DFT results

YRhZn2Cd2 in Imm2
functional: SOGGA
Γ-point frequency of the computational cell's topmost phonon branch: 295.5 cm^-1

SrCaSO in I41md
functional: MACE-MPA-0 (machine-learned potential)
Γ-point frequency of the computational cell's topmost phonon branch: 363.0 cm^-1

Rb2SnBrCl5 in I4mm
functional: PBEsol
Γ-point frequency of the computational cell's topmost phonon branch: 295.9 cm^-1
ΔE_mix vs. Fm-3m Rb2SnBr6 and Fm-3m Rb2SnCl6: 2.701 meV atom⁻¹

MgGa2O4 in R3m
functional: r2SCAN
Γ-point frequency of the computational cell's topmost phonon branch: 720.6 cm^-1

Sn2PbMg2Se2Te3 in Immm
functional: PET-MAD-S 1.6 (machine-learned potential)
Γ-point frequency of the computational cell's topmost phonon branch: 223.3 cm^-1

BaCaIr2O8 in C2
functional: MACE-MPA-0 (machine-learned potential)
Γ-point frequency of the computational cell's topmost phonon branch: 655.2 cm^-1

Zn3CdHg2O6 in Cm
functional: PBEsol
Γ-point frequency of the computational cell's topmost phonon branch: 655.8 cm^-1
ΔE_mix vs. R-3m Cd2HgO3 and R-3m Zn2HgO3: 18.87 meV atom⁻¹

NaLiH2Se2 in Pnn2
functional: PBEsol
Γ-point frequency of the computational cell's topmost phonon branch: 2298 cm^-1

MgTaVO6 in Cm
functional: PBEsol
Γ-point frequency of the computational cell's topmost phonon branch: 909.3 cm^-1
G_Hill: 30.94 GPa
Hill-averaged Young's modulus: 85.03 GPa
polycrystalline Poisson's ratio ν (Hill average): 0.374
polycrystalline longitudinal elastic wave velocity vl: 5.246 km/s
isotropic aggregate VS: 2.352 km/s

CaCdOS in Pmm2
functional: MACE-MPA-0 (machine-learned potential)
Γ-point frequency of the computational cell's topmost phonon branch: 438.0 cm^-1

Nb4Ru4C3N in I4mm
functional: PET-OMat-S (machine-learned potential)
Γ-point frequency of the computational cell's topmost phonon branch: 660.4 cm^-1

PuP in Fm-3m
functional: SevenNet-0 (machine-learned potential)
Γ-point frequency of the computational cell's topmost phonon branch: 190.8 cm^-1

CaSnZnCdO4 in Pm
functional: MACE-MPA-0 (machine-learned potential)
Γ-point frequency of the computational cell's topmost phonon branch: 490.4 cm^-1

Sc6Pd2Ga3Sn in I4mm
functional: SevenNet-l3i5 (machine-learned potential)
Γ-point frequency of the computational cell's topmost phonon branch: 220.9 cm^-1
ΔE_mix vs. P4/mmm Sc3PdGa2 and P4/mmm Sc3PdSn2: 0.569 meV atom⁻¹

K4BiSb3S4Se4 in Cm
functional: PET-MAD-S 1.6 (machine-learned potential)
Γ-point frequency of the computational cell's topmost phonon branch: 286.6 cm^-1

BaSrIr2O6 in P3m1
functional: MACE-MPA-0 (machine-learned potential)
Γ-point frequency of the computational cell's topmost phonon branch: 612.0 cm^-1

Ca2Ag3AuGe2S8 in P2
functional: PET-OMAD-S (machine-learned potential)
Γ-point frequency of the computational cell's topmost phonon branch: 392.8 cm^-1

Pt8CuAg3 in P-4m2
functional: MACE-MPA-0 (machine-learned potential)
Γ-point frequency of the computational cell's topmost phonon branch: 250.3 cm^-1

CsKIn3 in I4/mmm
functional: PET-OMat-S (machine-learned potential)
Γ-point frequency of the computational cell's topmost phonon branch: 178.2 cm^-1

Ti3Ag3S8 in R-3m
functional: r2SCAN
Γ-point frequency of the computational cell's topmost phonon branch: 368.5 cm^-1

CmCdO2 in P4/mmm
functional: PBEsol
Γ-point frequency of the computational cell's topmost phonon branch: 264.0 cm^-1
maximum local spin moment: 6.228 μ_B

Ti6Cu4InPb5 in Amm2
functional: PET-OMat-S (machine-learned potential)
Γ-point frequency of the computational cell's topmost phonon branch: 211.1 cm^-1

GeBiTe3 in P-31m
functional: PBEsol+D3
Γ-point frequency of the computational cell's topmost phonon branch: 286.3 cm^-1

Sb2Te2O7 in C2/m
functional: MACE-MPA-0+D3(BJ) (machine-learned potential)
Γ-point frequency of the computational cell's topmost phonon branch: 679.9 cm^-1

Tl4Cr2F2I3Cl3 in C2
functional: PBEsol
Γ-point frequency of the computational cell's topmost phonon branch: 400.9 cm^-1
maximum local spin moment: 3.235 μ_B
ΔE_mix vs. Immm Tl2CrFCl3 and Immm Tl2CrFI3: 4.748 meV atom⁻¹

SnPb2Cd2S5 in Cm
functional: PET-MAD-S 1.6+D3(BJ) (machine-learned potential)
Γ-point frequency of the computational cell's topmost phonon branch: 257.2 cm^-1

Rb6BiAsS8 in P-43m
functional: MACE-MPA-0+D3(BJ) (machine-learned potential)
Γ-point frequency of the computational cell's topmost phonon branch: 362.6 cm^-1

Pd3PtCu4 in Im-3m
functional: EAM (force field)
Γ-point frequency of the computational cell's topmost phonon branch: 246.9 cm^-1
ΔE_mix vs. Pm-3m PdCu and Pm-3m PtCu: 35.83 meV atom⁻¹

NaPb4B3N6 in Im-3m
functional: HSE06
Γ-point frequency of the computational cell's topmost phonon branch: 1668 cm^-1
polycrystalline Poisson's ratio ν (Hill average): 0.291
polycrystalline longitudinal elastic wave velocity vl: 4.233 km/s
isotropic aggregate VS: 2.298 km/s
θD from elastic constants: 306.2 K

W2Pt2AgAu in Imma
functional: PET-MAD-S 1.6 (machine-learned potential)
Γ-point frequency of the computational cell's topmost phonon branch: 194.6 cm^-1
ΔE_mix vs. P4/nmm WPtAg and P4/nmm WPtAu: -5.959 meV atom⁻¹

Rb3TlTa2S2Br10 in Pmm2
functional: PET-MAD-S 1.6 (machine-learned potential)
Γ-point frequency of the computational cell's topmost phonon branch: 483.6 cm^-1

Ca4Cu6AlInSn8 in I-42m
functional: PET-OMat-S (machine-learned potential)
Γ-point frequency of the computational cell's topmost phonon branch: 274.8 cm^-1
ΔE_mix vs. P-4m2 Ca2Cu3AlSn4 and P-4m2 Ca2Cu3InSn4: -1.184 meV atom⁻¹